First-principles data

At the HSE06 level, Sr₁₂Ge₃SiO₈ in P4₂/nmc shows a calculated Eg^dir of 1.51 eV and a calculated band gap with SOC of 1.47 eV.